The ligand transfer F* + SiHCl(CH3)2 → H* + SiFCl(CH3)2, which hands H to a top Ga atom (originally bonded to 3 F and 2 O) on fluorinated β-Ga2O3(010), θ(F) = 11.6 nm⁻² (1.37 nm² surface cell) was studied in ωB97M-V//r2SCAN+rVV10 (remark: r2SCAN+rVV10 missed its lab check on barriers; a more strongly bound state lies off this path; the surface is metastable, as it has a lower form), where its effective barrier including desorption, defined as the largest rise from any state to a later state equals 0.98 eV.
The etch step *Ga + *SbH2 + HCl(g) → *Ga-Cl + SbH3(g) (HCl turning SbH2 into SbH3; once the site has reacted with 2 HCl) on pristine GaSb(110) (1.58 nm² surface cell) was studied in r2SCAN+rVV10 (remark: not checked against measurements; a better way to the gas may need less; a higher saddle may lie on the way; the saddle covers only a later part of the step), where its overall reaction barrier, taken as the greatest climb from any state to a later one on the energy profile including desorption equals 1.31 eV.
Within rev-vdW-DF2//r2SCAN+rVV10, the reaction O-H* + Zr(NMe2)4 → O-Zr(NMe2)3* + HNMe2 (first ligand exchange) on hydroxylated monoclinic HfO2(001), with 7.6 bridging OH per nm² (1.06 nm² cell) (remark: r2SCAN+rVV10 missed its lab check on barriers; no saddle was found; the barrier from the intact adsorbed state is unknown) is found to have an overall barrier for reaction and desorption, taken as the largest uphill energy difference from any earlier to any later state of 0.47 eV.
Within r2SCAN+rVV10 on rescaled rev-vdW-DF2 geometries, outward diffusion of F at the Si/Ti-terminated TiSi(210) surface (axes b < c < a, the most weakly bound atom of an adsorbed layer of 5.1 F atoms/nm² (5 per cell), with the others left on the surface, from its most stable site 2.15 to 4.3 Å deep to that up to 2.15 Å deep) (remark: not checked against measurements) is found to have an overall barrier height excluding zero-point energy of 0.98 eV.
Within r2SCAN+rVV10, the etch step *OH + *OH → *O + H2O(g) (H2O forming from OH and a neighbouring OH; once the site has reacted with 2 HBr) on clean (111) face of Y2O3 in the bixbyite structure (1.94 nm² surface cell) (remark: not checked against measurements; a better way to the gas may need less; the initial surface may have a lower form; the saddle may be that of another motion) is found to have an overall reaction barrier, taken as the greatest climb from any state to a later one on the energy profile including desorption of 3.55 eV.
Within BEEF-vdW on rescaled rev-vdW-DF2 geometries, diffusion of subsurface F toward the Rh(100) surface (1.7 F per nm², outward diffusion, most stable site at 2.15–4.3 Å depth to most stable site on the surface) (remark: not checked against measurements; the saddle leads to a state with a displaced host atom) is found to have an overall barrier height excluding zero-point energy of 0.02 eV.
Within RPBE on rescaled rev-vdW-DF2 geometries, fluorine ingress at the (100) face of copper (θ = 1.7 F atoms nm⁻², penetration from the preferred surface site to the preferred site 2.15–4.3 Å deep) (remark: not checked against measurements; has an imaginary mode, so a lower structure may lie near; a lower route may have been missed; the saddle leads to a state with a displaced host atom) is found to have an overall barrier height excluding zero-point energy of 3.09 eV.
Within RPBE//r2SCAN+rVV10, the ligand transfer F* + TiCl4 → Cl* + TiFCl3, which hands Cl to a top Al atom (originally bonded to 3 O and 3 F; already with 2 Cl in place of as many F) on fluorinated α-Al2O3(0001), with 15.3 F per nm² (1.37 nm² cell) (remark: r2SCAN+rVV10 missed its lab check on barriers; a higher saddle may lie on the way; a lower path may exist; a surface atom is also pulled from its site; the product has a lower form; the saddle may be that of another motion) is found to have an effective barrier including desorption, defined as the largest rise from any state to a later state of 1.53 eV.
Within rev-vdW-DF2//r2SCAN+rVV10, the ligand transfer F* + AlCl(CH3)2 → CH3* + AlFCl(CH3), which hands CH3 to a top Zn atom (originally bonded to 4 F and 1 O) on surface-fluorinated wurtzite ZnO(10-10), θ(F) = 11.9 nm⁻² (1.34 nm² surface cell) (remark: r2SCAN+rVV10 missed its lab check on barriers; a higher saddle may lie on the way; a lower path may exist; a more strongly bound state lies off this path; the surface is metastable, as it has a lower form) is found to have an effective barrier including desorption, defined as the largest rise from any state to a later state of 1.58 eV.
The ligand transfer F* + AlCl(CH3)2 → CH3* + AlFCl(CH3), which hands CH3 to a top Ti atom (originally bonded to 4 O and 2 F) on fluorinated anatase TiO2(101) at an F density of 10.3 per nm² (1.16 nm² surface cell) was studied in HSE06-D3(BJ)//r2SCAN+rVV10 (remark: r2SCAN+rVV10 missed its lab check on barriers; a higher saddle may lie on the way; a more strongly bound state lies off this path; the path was followed in a higher electronic state), where its effective barrier including desorption, defined as the largest rise from any state to a later state equals 0.72 eV.
Within rev-vdW-DF2, outward diffusion of H at the Mo(111) surface (the most weakly bound atom of an adsorbed layer of 15.5 H atoms/nm² (8 per cell), with the others left on the surface, from its most stable site 2.15 to 4.3 Å deep to that up to 2.15 Å deep) (remark: not checked against measurements; the saddle leads to a state with another adatom moved) is found to have an overall barrier height excluding zero-point energy of 0.24 eV, a ZPE correction to the activation energy of -0.05 eV and a rate prefactor ν at 300 °C of 1.1e+13 s⁻¹.
inward diffusion of H at the Al-terminated Al3Ti(110) surface (the most weakly bound atom of an adsorbed layer of 10.0 H atoms/nm² (7 per cell), with the others left on the surface, from its most stable site on the surface to that up to 2.15 Å deep) was studied in BEEF-vdW on rescaled rev-vdW-DF2 geometries (remark: not checked against measurements), where its overall barrier height excluding zero-point energy equals 0.48 eV.
silicon ingress at the (110) face of niobium (θ = 1.6 Si atoms nm⁻², penetration from the preferred surface site to the preferred site 2.15–4.3 Å deep) was studied in rev-vdW-DF2 (remark: not checked against measurements; a lower route may have been missed; the saddle leads to a state with a displaced host atom), where its overall barrier height excluding zero-point energy equals 3.53 eV, its ZPE correction to the activation energy equals 0.01 eV and its rate prefactor ν at 300 °C equals 2.3e+12 s⁻¹.
Within HSE06-D3(BJ)//r2SCAN+rVV10, the reaction O-H* + SiMe2(NMe2)2 → O-SiMe2(NMe2)* + HNMe2 (first ligand exchange) on amorphous SiO2 with an areal OH density of 4.1 groups/nm² (1.45 nm² surface cell) (remark: r2SCAN+rVV10 missed its lab check on barriers; a higher saddle may lie on the way; one patch of a glass that a learned potential made; other bonds change too; the path ends above the lowest product, and the step's own rise may be far lower; the saddle covers only a later part of the step) is found to have an energetic span of the reaction path, desorption included (largest rise from any state to a later one) of 0.80 eV.
Within rev-vdW-DF2, H diffusion into the Si-terminated hexagonal MoSi2(10-11) surface (1.4 × 10¹⁴ H atoms/cm², from the preferred adsorption site to the preferred site up to 2.15 Å below the surface) (remark: not checked against measurements) is found to have an overall barrier height excluding zero-point energy of 1.12 eV, a ZPE correction to the activation energy of -0.08 eV and a rate prefactor ν at 300 °C of 1.2e+13 s⁻¹.
Within BEEF-vdW on rescaled rev-vdW-DF2 geometries, outward diffusion of H at the Pd(111) surface (the most weakly bound atom of an adsorbed layer of 10.1 H atoms/nm² (6 per cell), with the others left on the surface, from its most stable site 2.15 to 4.3 Å deep to that up to 2.15 Å deep) (remark: not checked against measurements) is found to have an overall barrier height excluding zero-point energy of 0.11 eV.
migration of atomic hydrogen out toward the Al-terminated (001) face of θ-phase CuAl2 (H_sub → H_ads at 1.4 atoms nm⁻², minimum-energy sites, subsurface site taken within the first 2.15 Å) was studied in BEEF-vdW on rescaled rev-vdW-DF2 geometries (remark: not checked against measurements), where its overall barrier height excluding zero-point energy equals 0.36 eV.
The reaction N-Si(NCO)3* + NH3 → N-Si(NCO)2(NH2)* + HNCO (co-reactant's ligand exchange; following N-H* + Si(NCO)4 → N-Si(NCO)3* + HNCO; the grafted Si is bonded to one NH of the surface) on β-Si3N4(0001) with respective NH2 and NH surface densities of 6.0 and 6.0 nm⁻² (1.50 nm² supercell) was studied in HSE06-D3(BJ)//r2SCAN+rVV10 (remark: r2SCAN+rVV10 missed its lab check on barriers; a higher saddle may lie on the way; other bonds change too), where its overall barrier for reaction and desorption, taken as the largest uphill energy difference from any earlier to any later state equals 0.75 eV.
Within r2SCAN+rVV10, the ligand transfer F* + Al(CH3)3 → CH3* + AlF(CH3)2, which hands CH3 to the added Al atom (originally bonded to 5 F; already with 2 CH3 in place of as many F) on (01-12) face of α-AlF3 after addition of one AlF3 formula unit (1.92 nm² surface cell) (remark: this method missed its lab check on barriers; a lower path may exist; other bonds change too; the product has a lower form; the saddle may be that of another motion) is found to have an effective barrier including desorption, defined as the largest rise from any state to a later state of 3.35 eV.
The ligand transfer F* + HCl → Cl* + HF, which hands Cl to a top Sc atom (originally bonded to 5 F) on fivefold-coordinated site on ScF3(100) (1.62 nm² surface cell) was studied in RPBE//r2SCAN+rVV10 (remark: r2SCAN+rVV10 missed its lab check on barriers; a barrierless path may exist; a higher saddle may lie on the way; a lower path may exist; a more strongly bound state lies off this path; the saddle covers only a later part of the step; the saddle may be that of another motion), where its effective barrier including desorption, defined as the largest rise from any state to a later state equals 0.73 eV.
The ligand transfer F* + Al(CH3)3 → CH3* + AlF(CH3)2, which hands CH3 to a top Hf atom (originally bonded to 6 F) on amorphous form of HfF4 (1.39 nm² surface cell) was studied in ωB97M-V//r2SCAN+rVV10 (remark: r2SCAN+rVV10 missed its lab check on barriers; a higher saddle may lie on the way; a lower path may exist; a more strongly bound state lies off this path; one site of one small amorphous model), where its effective barrier including desorption, defined as the largest rise from any state to a later state equals 1.81 eV.
penetration of atomic hydrogen into the aluminum-terminated (100) surface of NiAl (1.5 × 10¹⁴ H atoms/cm², from the preferred adsorption site to the preferred site up to 2.15 Å below the surface) was studied in rev-vdW-DF2 (remark: not checked against measurements), where its overall barrier height excluding zero-point energy equals 1.37 eV, its ZPE correction to the activation energy equals -0.01 eV and its rate prefactor ν at 300 °C equals 6e+12 s⁻¹.
Within RPBE//r2SCAN+rVV10, the reaction O-H* + Ta(NMe2)5 → O-Ta(NMe2)4* + HNMe2 (first ligand exchange) on hydroxylated ZrO2(-111) of the monoclinic phase, with 4.5 bridging OH groups per nm² (1.33 nm² supercell) (remark: r2SCAN+rVV10 missed its lab check on barriers; the path ends above the lowest product, and the step's own rise may be far lower) is found to have an overall barrier for reaction and desorption, taken as the largest uphill energy difference from any earlier to any later state of 1.38 eV.
Within r2SCAN+rVV10 on rescaled rev-vdW-DF2 geometries, penetration of atomic fluorine into the silicon-terminated (021) surface of ZrSi2 (lattice constants c < a < b, 1.6 F atoms/nm², from the most stable on-surface site down to the most stable site within 2.58 Å of the surface) (remark: not checked against measurements) is found to have an overall barrier height excluding zero-point energy of 2.89 eV.
Within BEEF-vdW on rescaled rev-vdW-DF2 geometries, diffusion of subsurface H toward the Ru(10-10) surface (7 H adatoms per cell (10.1 nm⁻²), the most weakly bound one resurfacing from its preferred site at most 2.15 Å deep to its preferred surface site while the rest remain adsorbed) (remark: not checked against measurements) is found to have an overall barrier height excluding zero-point energy of 0.14 eV.
outward diffusion of H at the Al/Ru-terminated RuAl(110) surface (the most weakly bound atom of an adsorbed layer of 10.5 H atoms/nm² (8 per cell), with the others left on the surface, from its most stable site 2.15 to 4.3 Å deep to that up to 2.15 Å deep) was studied in RPBE on rescaled rev-vdW-DF2 geometries (remark: not checked against measurements), where its overall barrier height excluding zero-point energy equals 0.20 eV.
Within r2SCAN+rVV10 on rescaled rev-vdW-DF2 geometries, penetration of atomic nitrogen into the silicon-terminated (011) surface of PtSi (axis order b < a < c, 1.3 nm⁻² of N, most stable site (depth ≤ 2.37 Å) to most stable site (depth 2.37–4.73 Å)) (remark: not checked against measurements; a whole plane shifted sideways, so it may depend on the slab's size) is found to have an overall barrier height excluding zero-point energy of 1.46 eV.
The reaction S-H* + SiH3(NiPr2) → S-SiH3* + HNiPr2 (first ligand exchange) on zinc-blende ZnS(110), with one H2S for each top Zn, a third of them split into SH and H (1.22 nm² cell) was studied in rev-vdW-DF2//r2SCAN+rVV10 (remark: r2SCAN+rVV10 missed its lab check on barriers; a barrierless path may exist; a lower path may exist; the path ends above the lowest product, and the step's own rise may be far lower; the reference surface relaxed to a lower form), where its energetic span of the reaction path, desorption included (largest rise from any state to a later one) equals 1.12 eV.
Within ωB97M-V//r2SCAN+rVV10, the ligand transfer F* + SiBr4 → Br* + SiFBr3, which hands Br to a top Mg atom (originally bonded to 5 F) on MgF2(110) surface (1.58 nm² surface cell) (remark: r2SCAN+rVV10 missed its lab check on barriers; a more strongly bound state lies off this path) is found to have an effective barrier including desorption, defined as the largest rise from any state to a later state of 0.66 eV.
The ligand transfer F* + Hhfac → hfac* + HF, which hands hfac to a top Ca atom (originally bonded to 7 F) on CaF2(111) (1.52 nm² cell) was studied in rev-vdW-DF2//r2SCAN+rVV10 (remark: r2SCAN+rVV10 missed its lab check on barriers; a higher saddle may lie on the way; a lower path may exist; no saddle was found), where its effective barrier including desorption, defined as the largest rise from any state to a later state equals 0.95 eV.
B in-diffusion at Co/Si-terminated CoSi2(110) (1.2 × 10¹⁴ B atoms/cm², from the preferred adsorption site to the preferred site up to 2.15 Å below the surface) was studied in RPBE on rescaled rev-vdW-DF2 geometries (remark: not checked against measurements), where its overall barrier height excluding zero-point energy equals 0.42 eV.
Within RPBE on rescaled rev-vdW-DF2 geometries, inward diffusion of S at the Al-terminated γ-TiAl(110) surface (indices of the four-atom cell, 1.5 S atoms/nm², from its most stable site up to 2.15 Å deep to that 2.15 to 5 Å deep) (remark: not checked against measurements; metastable, as a structure with a displaced host atom lies lower) is found to have an overall barrier height excluding zero-point energy of 2.29 eV.